Computed values

| Formula | Case | Method | Remark | Quadrupole coupling C_Q of ¹⁷O [MHz] | Field-gradient asymmetry η |
|---|---|---|---|---|---|
| am-InGaZnO4 | O atom (bonded to 1 In and 2 Ga at 1.83 to 2.15 Å), quenched sample no. 6, free of defects | DFT (r2SCAN) | such values missed their lab check; a learned potential made the glass | 5.42 | 0.65 |